Calculated properties

HfTiAg2 [P4mm] by r2SCAN meta-GGA => electron-phonon resistivity at 300 K 19 uOhm cm
CSi₃ [P6̄m2, no. 187] by r2SCAN meta-GGA => density of states within about 0.2 eV of the Fermi energy 0.130 states/eV per atom